Computed values

Cu on Pd(100) at −2% strain, at 470 K and 0.2 ML/s by VASP (PBE) => terrace barrier 0.631 eV, descent barrier 0.490 eV, log10 of the islands per cm² 11.96, seed left bare at 1 ML 0.514 %, atoms swapped into the seed 0.5 %
tetragonal CsPb2Cl5 (I4/mcm) by r²SCAN+rVV10 => density 5.08 g/cm³, energy above competing phases -20 meV/atom, cohesive energy 3.40 eV/atom